Task: estimate the DFT (PBEsol) result for a (10-10)-oriented surface of silicon carbide (SiC) (P6_3/mmc) (thickness t = 9.9 Å).
Answer: vacuum work function 6.05 eV
Experiment gives SiC (phase not stated) a work function of 3.5 eV (thermionic emission).

Task: estimate the DFT (PBEsol) result for the (11-20) surface of CrPtTe2 (P-3m1) (4.2 Å film).
Answer: vacuum work function 4.49 eV